r2SCAN gives a Zn atom (bonded to 5 O; 3.97 Å from the defect) at an O vacancy (charge 0; the missing O was bonded to 3 Ga; nearest metals Ga at 1.4 Å, Ga at 1.7 Å, Ga at 2.4 Å, Zn at 3.4 Å and Zn at 3.7 Å) in amorphous Ga-Zn oxide (Ga:Zn = 1:2) (remark: such values missed their lab check; a learned potential made the glass; includes a lasting rearrangement of the glass) a C_Q(⁶⁷Zn) of 29.0 MHz and a quadrupolar asymmetry parameter ηQ of 0.45.